monoclinic HfO2 [P2_1/c], Mg(Hf)–Ta(Hf) complex, charge 0, spin 1/2, about C1 symmetry, nucleus: Hf with 7 O at 2.03 to 2.21 Å, 2.17 Å from the atom with the most spin by PBEsol on HSE06 geometries (remark: this charge is never the stable one; the isotropic part lacks core polarization) -> A_iso(¹⁷⁷Hf) -15.1 MHz, ¹⁷⁷Hf anisotropic hyperfine parameter b (A∥ = a + 2b) -0.53 MHz
HfZrO4 [Pc], Ag on Hf's site, polar orthorhombic phase, Hf and Zr in alternate (001) planes, charge +1, spin 1, about C1 symmetry, nucleus: Hf with 7 O at 2.03 to 2.24 Å, 2.24 Å from the atom with the most spin by DD-PBE0 on HSE06 geometries (remark: hardly checked against measurements for such a metal; a lower, rearranged state exists; the isotropic part lacks core polarization) -> A_iso(¹⁷⁷Hf) -6.41 MHz, ¹⁷⁷Hf anisotropic hyperfine parameter b (A∥ = a + 2b) -0.22 MHz